Computed values

| Crystal | System | Method | Remark | Result |
|---|---|---|---|---|
| model SiOCH: methylated a-SiO2, 2.8 Si-CH3 nm⁻², 1.4 OH nm⁻² | reaction O-H* + Cu(hfac)2 → O-Cu(hfac)* + Hhfac (Cu(hfac)2 = bis(hexafluoroacetylacetonato)copper) at a full inhibitor layer of (dimethylamino)trimethylsilane (bound by SiMe3(NMe2) + H* → SiC3H9* + C2H7N; 0.7 per nm²), 10 Pa gas pressure, 1.45 nm² cell | transition-state theory on HSE06-D3(BJ)//r2SCAN+rVV10 | not checked against measurements; crowded by its periodic images; no saddle was found; one patch of a glass that a learned potential made; the products lie above the transition state; the slab may have a lower form; with estimated vibrations | log10 of the net turnover frequency in s⁻¹ at 150 °C, neglecting competing reactions -10.2; log10 of the net turnover frequency in s⁻¹ at 250 °C, neglecting competing reactions -7.7; log10 of the net turnover frequency in s⁻¹ at 350 °C, neglecting competing reactions -6.0 |
| NH2/H-terminated Si(100)-(2×1) (one of each per dimer, all NH2 on the same side of the dimer row) | reaction Ru(tmm)(CO)3 → Ru(tmm)(CO)2* + CO (Ru(tmm)(CO)3 = tricarbonyl(trimethylenemethane)ruthenium) at a full inhibitor layer of butanethiol (bound by BuSH + NH2* → C4H9S* + NH3; 3.4 per nm²), less one molecule per cell,, 10 Pa gas pressure, 1.18 nm² cell | transition-state theory on rev-vdW-DF2//r2SCAN+rVV10 | not checked against measurements; an unconfirmed saddle; the separated products may be too high; with estimated vibrations | log10 of the net turnover frequency in s⁻¹ at 150 °C, neglecting competing reactions -16.5; log10 of the net turnover frequency in s⁻¹ at 250 °C, neglecting competing reactions -13.3; log10 of the net turnover frequency in s⁻¹ at 350 °C, neglecting competing reactions -11.2 |
| clean W(110) surface | reaction C4H9S* + H2O → BuSH + OH* at a full inhibitor layer of butanethiol (bound by BuSH → C4H9S* + ½ H2; 6.1 per nm²), 10 Pa gas pressure, 1.48 nm² cell | transition-state theory on optB88-vdW//r2SCAN+rVV10 | r2SCAN+rVV10 missed its lab check on layers' densities and losses; includes a rearrangement of the surface | Arrhenius Ea of the reaction from the adsorbed state at 250 °C 0.30 eV; lg(k/s⁻¹) for the reaction starting from the adsorbed state, 250 °C 9.5 |
| TiN(100) (clean surface) | reaction Rh(acac)3 → Rh(acac)2* + acac* (Rh(acac)3 = tris(acetylacetonato)rhodium), 10 Pa gas pressure, 1.78 nm² cell | transition-state theory on rev-vdW-DF2//r2SCAN+rVV10 | this method missed its lab check on sticking probabilities; a higher saddle may lie on the way; crowded by its periodic images; the adsorbed molecule has a nearly broken bond; the product can fall back, so it assumes a further step that takes 1 s | log10 of the net turnover frequency in s⁻¹ at 150 °C, neglecting competing reactions -5.3; log10 of the net turnover frequency in s⁻¹ at 250 °C, neglecting competing reactions -4.2; log10 of the net turnover frequency in s⁻¹ at 350 °C, neglecting competing reactions -3.4; log10 of the net turnover frequency in s⁻¹ at 450 °C, neglecting competing reactions -2.9 |
| amorphous HfO2 film surface with an areal OH density of 6.7/nm² | reaction Hf(NMe2)4 → HfC8H24N4(H)* (in which the surface's O-H bond parts, with what it took from the surface in brackets; Hf(NMe2)4 = tetrakis(dimethylamido)hafnium) at a full inhibitor layer of (3-aminopropyl)triethoxysilane (bound by APTES + H* → SiC7H18NO2* + C2H6O; 1.7 per nm²), less one molecule per cell,, 1.19 nm² periodic slab model | HSE06-D3(BJ)//r2SCAN+rVV10 | not checked against measurements; one patch of a glass that a learned potential made; the reference layer relaxed to a lower form | adsorbed-product state energy with respect to the isolated reactants -2.33 eV |
| disordered RuO2 layer on Ru(0001) with 3.8 OH per nm² (a model of ruthenium's native oxide) versus amorphous SiO2 with 4.1 OH per nm² | initial uptake of (cyclopentadienyl)trimethoxohafnium with no inhibitor, under 10 Pa of precursor | transition-state theory on r2SCAN+rVV10 (no better than guessing on published processes) | this method missed its lab check on sticking probabilities; first steps on ideal surfaces, not a film's selectivity; one patch of a glass that a learned potential made; the slab has a lower form; this approach missed its lab check on selectivity; uptake on oxidised Ru may be too high | base-10 logarithm of the oxidized-Ru-to-SiO2 uptake rate ratio at 150 °C 0.0; base-10 logarithm of the oxidized-Ru-to-SiO2 uptake rate ratio at 250 °C 0.0; base-10 logarithm of the oxidized-Ru-to-SiO2 uptake rate ratio at 350 °C 0.6 |
| bare Co(0001) | MoCl5 adsorbed on a full inhibitor layer of trimethoxy(propyl)silane (bound by Si(nPr)(OMe)3 → SiC6H15O3* + ½ H2; 1.4 per nm²), 1.47 nm² cell | r2SCAN+rVV10 | - | d(Cl_ads–Co_surf), shortest 2.35 angstrom; d(Mo_ads–Co_surf), shortest 2.37 angstrom; vertical position of the precursor's Mo atom relative to the topmost non-hydrogen atom of the unperturbed layer, positive above -2.6 angstrom; net QTAIM (Bader) charge of the adsorbed species -1.61 e |
| disordered RuO2 layer on Ru(0001), with 3.8 OH per nm² (a model of ruthenium's native oxide) | reaction C3H9OSi* + H2 → C3H10OSi + H* at a full inhibitor layer of (dimethylamino)trimethylsilane (bound by SiMe3(NMe2) + H* → SiC3H9* + C2H7N; 2.5 per nm²), 1.57 nm² cell, gas at 10 Pa | transition-state theory on rev-vdW-DF2//r2SCAN+rVV10 | r2SCAN+rVV10 missed its lab check on layers' densities and losses; its electronic state is in doubt; one patch of a glass that a learned potential made; with estimated vibrations | activation energy from the local Arrhenius slope for gaseous product desorption at 250 °C 1.14 eV; log10(k_des/s⁻¹) of the gaseous product at 250 °C 7.5 |